Computed values

1. zirconium disilicide (space group C2/c), In-on-Si substitution (In_{Si}) (next to 4 Si and 4 Zr), 1 of 20 replaced: DFT-r2SCAN substitution energy 0.59 eV
2. (0 0 1)-oriented ZrNi4P2 surface (space group P42/mnm), 3.5 Å thick film: r²SCAN+rVV10 average DOS within approximately ±0.2 eV of the Fermi level 0.779 states/eV per atom
3. thortveitite (scandium disilicate), Pd-on-Sc substitution (Pd_{Sc}), 1 of 8 replaced: LDA+U total magnetization of the cell 0.999 μ_B, maximum site-projected spin moment 0.585 μ_B
4. Mg3Ir2PtIn3 (space group P-62m): vdW-DF-C09 average DOS within approximately ±0.2 eV of the Fermi level 0.438 states/eV per atom
5. magnesium fluoride (space group Pbcn), Bi-on-Mg substitution (Bi_{Mg}), 1 of 8 replaced: optPBE-vdW (remark: doubtful: it includes the strain energy of another functional's geometry) substitution energy 7.22 eV
6. RbLaSiC4N8 (space group I-4): DFT-r2SCAN lattice constant a 8.520 Å, unit cell dimension c 6.865 Å
7. CoPt3, (111)-oriented slab, ≈11-Å-thick layer: HSE03 magnetization M 0.78 Bohr magnetons per atom
8. BaMgAu (space group P31m), neutral Mg-on-Ba antisite, 27-atom cell: MS1 average DOS within approximately ±0.4 eV of the Fermi level 0.613 states/eV per atom
9. MgSc3Zn (space group Cmcm), (001) surface, 9.4 Å film: DFT-r2SCAN computed band gap Eg 0.00 eV
10. La5P4S (space group I4/mmm): DFT-HSE06 (remark: doubtful: it includes the strain energy of another functional's geometry) formation energy per atom -1.95 eV per atom
11. MgNiIn5 (space group P4/mmm), Ag substituting for Mg, 1 in 4: WC average DOS within approximately ±0.4 eV of the Fermi level 0.439 states/eV per atom
12. MgInVCl6 (space group P312): DFT-PBEsol C13 13.13 GPa, C33 16.55 GPa, C44 9.48 GPa, Hill-averaged Poisson ratio 0.290, longitudinal wave speed cL in a polycrystal 3.325 km s⁻¹, shear sound speed (polycrystalline) 1.808 km s⁻¹
13. Ir4Ni (space group R-3m): DFT-PBEsol frequency of the lowest Γ-point optical mode (negative values denote imaginary frequencies) 69.58 1/cm
14. (1 0 0)-oriented Lu2TlF7 surface (space group Cmmm), 10.3 Å thick film: HISS ionization potential 8.90 eV
15. (1 0 0)-oriented ordered W0.75Mo0.25 surface (space group I4/mmm), 4.5 Å thick film: DFT-r2SCAN (remark: doubtful) average DOS within approximately ±0.2 eV of the Fermi level 0.830 states/eV per atom
16. MgCu2SiTe4 (space group I-42m), Ge-on-Si substitution (Ge_{Si}), 1 of 4 replaced: DFT-HSE06 computed widest band gap in the vicinity of the Fermi level 1.164 eV, computed electronic gap between occupied and empty levels 1.164 eV